Simulation summary

formula; case; functional; γ_surf [J/m^2]
CrB-type CaSi(001) surface; 9.7-Å-thick slab; MACE-MPA-0 (machine-learned potential); 0.84